Simulation summary

We ran r2SCAN meta-GGA on Fr2Se2S (Cmc21) (remark: doubtful: the cell and its end members may not have kept one structure) and found that its ΔE_mix vs. Cmc21 Fr2Se3 and Cmc21 Fr2S3 is 26.86 meV/atom.